{"formula": "InGaZnO4", "sg": "P2/m", "case": "Al on Ga's site next to a vacancy of Ga, with its cations ordered, net spin 1 μB at charge -2 and 0 μB at charge -3, in a metastable form at charge -3", "xc": "HISS", "remark": "this method missed its lab check", "E(3-/2-) - E_VBM [eV]": 2.28, "E_CBM - E(3-/2-) [eV]": 1.76}
{"formula": "additional C atom in a-W2N", "case": "in one cell, at the highest saddle of the easiest endless path, with nearby atoms W 1.97, W 2.05, W 2.13, W 2.13, W 2.13 Å away, without zero-point energy", "xc": "PBEsol on rescaled r²SCAN geometries", "remark": "not checked against measurements; the glass itself settled at a site, which makes this unsure; a most stable site has a host atom moved to another place, and a lower one may have been missed; for H in metallic glasses such barriers are mostly above the measured ones; a learned potential made the glass", "diffusion barrier [eV]": 3.09}
{"formula": "HfO2", "sg": "Pca21", "case": "Y on Hf's site next to Zr on Hf's site, charge 0, spin 1/2, about C1 symmetry, nucleus: O with 3 Hf at 2.05 to 2.15 Å, 2.7 Å from the atom with the most spin", "xc": "r²SCAN on HSE06 geometries", "remark": "the electron may be partly the host's own; in a test radical the isotropic part was over 25% off the all-electron value", "¹⁷O A_iso [MHz]": -8.46, "axial component of the ¹⁷O hyperfine tensor, (A∥ − A_iso)/2 [MHz]": -9.20}
{"formula": "Al2O3 on GaN(0001)", "case": "Ga vacancy (charge -1; spin moment 2 μB; 6.1 Å into the GaN from the interface at the Ga face (0001) of GaN; nearest its centre are N at 2.0 Å, N at 2.1 Å and N at 2.2 Å) in a stack", "xc": "PBEsol on HSE06 geometries", "remark": "atoms' shifts narrowly missed their lab check; one small model of the interface; the glass has partly ordered", "defect-induced N 1s core-level binding-energy shift without final-state effects, for an individual atom 2.0 Å from the defect centre [eV]": -0.99, "defect-induced N 1s core-level binding-energy shift without final-state effects, for an individual atom 2.1 Å from the defect centre [eV]": -1.30, "initial-state N 1s BE shift due to the defect for the atom with the lower of 2 distinct values 2.2 Å from its center [eV]": -0.26, "initial-state contribution to the defect-induced N 1s binding-energy shift ΔE_B of an individual atom 2.2 Å from the defect center (algebraically higher of 2 distinct shifts at that distance) [eV]": -0.17, "defect-induced Ga 2p core-level binding-energy shift without final-state effects, for an individual atom 3.0 Å from the defect centre [eV]": -0.51, "initial-state Ga 2p shift from the defect for the 3rd highest-valued of 3 atom sorts at 3.1 Å from the defect's centre, averaged over 2 atoms [eV]": -0.62}
{"formula": "clean Al(111) surface", "case": "Cl atom (bonded to 2 Al of the surface; one of 2 alike) of the adsorbed product of the step WCl4* → WCl3* + Cl* (earlier: WCl5 dissociates at its bond to Cl), θ = 0.91 nm⁻²", "xc": "r²SCAN ΔSCF on r²SCAN+rVV10 geometries", "remark": "not checked against measurements; the product may have lower forms", "ΔBE(Cl 2p3/2) vs. Cl bonded to H in HCl(g) (adsorbate-free surface work function Φ added) [eV]": -4.22, "Cl 2p3/2 BE shift, initial-state part (adsorbate-free surface WF added, reference: Cl bonded to H in gas-phase HCl) [eV]": -0.31, "Cl 2p3/2 BE shift due to final-state effects, referenced to Cl bound to H in HCl vapor (WF of the adsorbate-free surface added to the BE) [eV]": -3.91}
{"formula": "beta-Si3N4", "sg": "P6_3/m", "case": "Ge_Si–Mg_Si center, charge -1, spin 1/2, about Cs symmetry, nucleus: N with 1 Si at 1.73 Å, 1 Ge at 1.82 Å and 1 Mg at 2.00 Å, with the most spin", "xc": "PBEsol on HSE06 geometries", "¹⁴N isotropic hyperfine coupling constant [MHz]": 15.3, "dipolar hyperfine coupling T of ¹⁴N (A∥ = A_iso + 2T) [MHz]": 28.1, "Voronoi atomic spin population ρ [electrons]": 0.585}
{"formula": "the reaction N2O* → N2* + O* on Ru(0001) precovered with 2.5 acac per nm²", "case": "1.59 nm² cell, acac: acetylacetonate", "xc": "r²SCAN+rVV10//rev-vdW-DF2", "remark": "the same calculation in rev-vdW-DF2 missed its lab check on clean surfaces' barriers", "forward barrier E_a,fwd, referenced to the adsorbed reactant [eV]": 0.17, "reverse activation barrier from the separately adsorbed products [eV]": 2.74, "energy of the activated complex relative to the reactant in the gas phase [eV]": -1.49}
{"formula": "an O vacancy near the interface of ZrO2/SiO2 on Si(001)", "case": "1.7 Å into the amorphous SiO2 from interface 3, the second interface of SiO2 with ZrO2, at a site bonded to 2 Si", "xc": "HSE06 hybrid DFT", "remark": "one site in one model; shallow levels aren't counted; includes a wider rearrangement of the stack", "equilibrium trap charge state with E_F at E_v of Si [e]": 2, "stable charge state with the Fermi level at the conduction band minimum of Si [e]": 0.00}
{"formula": "an O vacancy with added 2 H near the interface of Hf0.5Zr0.5O2/SiO2 on Si(001)", "case": "0.1 Å into the amorphous Hf0.5Zr0.5O2 from interface 2, the first interface of SiO2 with Hf0.5Zr0.5O2", "xc": "r2SCAN meta-GGA", "remark": "one site in one model; one charge is only metastable; includes a wider rearrangement of the stack; the same calculation in HSE06 missed its lab check", "defect level (+2/0) above E_V of silicon [eV]": -0.01}
{"formula": "reaction CO* → C* + O* on Si-terminated Mo3Si(110) precovered with 3.0 CO per nm²", "case": "slab area 1.35 × 10⁻¹⁴ cm² per cell", "xc": "harmonic transition-state theory on RPBE//rev-vdW-DF2", "remark": "any barrier to entering the layer is left out", "log10 γ (reaction probability per gas-phase collision with the surface, no blocking by the layer, 300 °C)": -11.2}
{"formula": "gas-phase abstraction pathway from CoH(PF3)4 + Cl to Co(PF3)4 + HCl", "xc": "transition-state theory with Eckart tunneling on r²SCAN-D4//ωB97X-D3(BJ) (ωB97X-V for some structures)", "remark": "not checked against measurements; in ωB97M-V at 300 °C it's limited by collisions, so only an upper bound; overstated, as the saddle lies below the reactants", "base-10 logarithm of the limiting high-pressure rate constant k_∞ in cm³ molecule⁻¹ s⁻¹ at 100 °C": -9.4, "base-10 logarithm of the limiting high-pressure rate constant k_∞ in cm³ molecule⁻¹ s⁻¹ at 200 °C": -9.4, "base-10 logarithm of the limiting high-pressure rate constant k_∞ in cm³ molecule⁻¹ s⁻¹ at 300 °C": -9.3, "base-10 logarithm of the limiting high-pressure rate constant k_∞ in cm³ molecule⁻¹ s⁻¹ at 400 °C": -9.3}
{"formula": "polar o-HfO2 co-doped on the cation sublattice with Si (3.12%) and Ti (3.12%)", "case": "σ = 0, one Hf30SiTiO64 SQS supercell, coherent polarization reversal with polar/spacer layer exchange", "xc": "HSE06 on r²SCAN+rVV10 geometries", "remark": "not checked against measurements; may be too low, as this method's own top may lie elsewhere", "ΔE_sw (switching barrier) [meV per formula unit]": 13.8}